DFT results

## Bi1 Br2 O1 [I4/mmm]
r2SCAN+rVV10 results
density: 5.81 g/cm³
cohesive energy: 3.00 eV/atom

## K7LiSc8Cl16F16 [Fmm2]
r2SCAN results
density: 2.38 g/cm³
energy above competing phases: 13 meV/atom
cohesive energy: 4.74 eV/atom

## Pt1 V9 [R-3m]
PBE results
density: 8.01 g/cm³
energy above competing phases: 24 meV/atom
cohesive energy: 5.57 eV/atom
states at Fermi level: 1.03 per eV per atom

## Be2SiO4 [I-4]
r2SCAN results
density: 3.07 g/cm³
energy above competing phases: 109 meV/atom
cohesive energy: 6.28 eV/atom
expt.: Be2SiO4 (phenakite, R-3): density = 2.98 g/cm³ (298 K)

## CuAlS2 [Pmc21]
r2SCAN results
density: 3.50 g/cm³
energy above competing phases: 13 meV/atom
cohesive energy: 4.31 eV/atom
expt.: CuAlS2 (chalcopyrite, I-42d): density = 3.47 g/cm³

## Al1 F5 Zn1 [C2/c]
r2SCAN results
density: 3.95 g/cm³
energy above competing phases: 41 meV/atom
cohesive energy: 4.63 eV/atom

## CdCl2 [R-3m]
r2SCAN+D4 results
density: 4.04 g/cm³
energy above competing phases: -135 meV/atom
expt.: density = 4.047 g/cm³ (C19)

## O2 Ra1 Sr1 [P4/nmm]
r2SCAN results
density: 6.99 g/cm³
cohesive energy: 4.93 eV/atom

## Li3 O5 Tc1 [P-1]
r2SCAN+rVV10 results
density: 3.94 g/cm³
energy above competing phases: 29 meV/atom
cohesive energy: 4.78 eV/atom

## Al1 H6 K1 Na2 [R3]
r2SCAN results
density: 1.61 g/cm³
energy above competing phases: 19 meV/atom
cohesive energy: 2.35 eV/atom

## zincblende copper monochloride [F-43m]
r2SCAN+rVV10 results
density: 4.36 g/cm³
cohesive energy: 3.30 eV/atom
expt.: density = 4.138 g/cm³ (nantokite, 298 K, X-ray density), cohesive energy = 143 kcal/mol (four-coordinate structure)

## zircon-type LuPO4 [I41/amd]
r2SCAN results
density: 6.52 g/cm³
energy above competing phases: -177 meV/atom
cohesive energy: 6.44 eV/atom
expt.: density = 6.5 g/cm³ (single crystal, Ce-activated)